## amorphous oxide of Ga and Zn in the atomic ratio 1:1, Ga atom (bonded to 4 O; 3.87 Å from the defect) at interstitial H (charge -1; as a hydroxyl; nearest metals Zn at 2.4 Å, Zn at 2.5 Å, Ga at 2.6 Å, Ga at 2.7 Å and Zn at 2.7 Å)
LAK on r2SCAN geometries results
remark: such values missed their lab check; a learned potential made the glass; metals trap two of the electrons; includes a lasting rearrangement of the glass
⁷¹Ga quadrupolar coupling constant C_Q: 20.6 MHz

## amorphous Ga-Zn oxide (Ga:Zn = 2:1), Ga atom (bonded to 4 O; 2.38 Å from the defect) at interstitial H (charge +1; as a hydroxyl; nearest metals Zn at 2.3 Å, Ga at 2.4 Å, Zn at 2.5 Å, Ga at 2.7 Å and Ga at 3.2 Å)
HSE06 on r2SCAN geometries results
remark: such values missed their lab check; a learned potential made the glass; includes a lasting rearrangement of the glass
⁷¹Ga quadrupolar coupling constant C_Q: 13.4 MHz